Simulation summary

Crystal & Space group & Functional & Remark & Excess enthalpy over a mechanical mixture of Pm-3n Mo3Rh and Pm-3n Mo3Co [meV/atom] \\
\hline
Mo6CoRh & Pm-3 & LDA & doubtful: it includes the strain energy of another functional's geometry & 8.016 \\